compound & system & method & remark & vacuum-level shift on going from the negatively to the positively polarised face [eV] \\
\hline
substrate-free HfO$_2$ film with a thickness of 8 cation layers, cut parallel to the (001) plane of the polar Pca21 crystal & polar c axis, OH⁻ groups added to the positive face and H⁺ ions to the negative face, 1 of each per 26 Å² surface cell & r2SCAN on r2SCAN+rVV10 geometries & not checked against measurements; sensitive to the arrangement of H & 0.28 \\
a free-standing (011) film of 8 cation layers cut from polar orthorhombic (Pca21) Hf0.5Zr0.5O2 & polar axis c, Hf and Zr in alternate planes, at +1.5% biaxial strain, with 1 × (OH⁻ added on the positive face and H⁺ added on the negative face) per 39 Å² cell & HSE06 on r2SCAN+rVV10 geometries & not checked against measurements; sensitive to the arrangement of H & 1.63 \\
substrate-free ZrO$_2$ film with a thickness of 8 cation layers, cut parallel to the (011) plane of the polar Pca21 crystal & c as the polar axis, uptake of 2 H$_2$O per surface in a 38 Å² cell & LDA on r2SCAN+rVV10 geometries & not checked against measurements; it may have no barrier to the lower form; sensitive to the arrangement of H; only metastable & -1.92 \\